Calculations on Bi at the Cu position in CuPt$_7$ in Fm-3m (1 in 4) with LDA yield a N(E) within ~0.4 eV of E$_F$ of 1.120 states/eV per atom.
Calculations on neutral antisite Se on the S sublattice (site 1 of 2) in Ge$_7$S$_2$Se$_2$Te$_3$ in Cm (56-atom cell) with LDA yield a computed widest DOS gap near the Fermi level E$_F$ of 0.342 eV and a computed occupied-unoccupied gap of 0.342 eV.
Calculations on Li substituting for Zn in Sc2Rh4ZnSn in R-3m (1 in 4) with HSE06 (remark: doubtful: it includes the strain energy of another functional's geometry) yield a substitution energy E$_{sub}$ of 0.79 eV.
Calculations on the (010) surface of Y6GaTe5 in C2/m (19.2 Å film) with r2SCAN+D3(BJ)-ATM yield an E$_{surf}$ of 0.82 J/m2.
Calculations on O at the S position in 1T-tantalum disulfide in P-3m1 (5.56% O) with HSE06+D3(BJ) (remark: doubtful: the cells may differ in a second way, such as a distortion that only some of them made, so their differences needn't come from the stated change) yield a N(E) within ~0.4 eV of E$_F$ of 0.281 states/eV per atom.
Calculations on an AlTa$_2$(1 0 1) slab in I4/mcm (17.8 Å film) with HSE06 (remark: doubtful: it includes the strain energy of another functional's geometry) yield an E$_{surf}$ of 2.58 J/m2.
Calculations on a neutral H interstitial in Fe$_5$Ga$_3$ in Cmmm (32-atom cell) with r²SCAN yield a N(E) within ~0.4 eV of E$_F$ of 0.476 states/eV per atom, a spin polarization near the Fermi level of -37.02 %, a net μ$_{spin}$ per cell of 51.7 Bohr magnetons and a highest spin magnetic moment among all atomic sites of 2.781 Bohr magnetons.
With TM, we obtain for a Si$_4$Ti$_3$Zr$_2$(0 1 0) slab in P2$_1$/c (6.8 Å film) a N(E) within ~0.2 eV of E$_F$ of 0.911 states/eV per atom.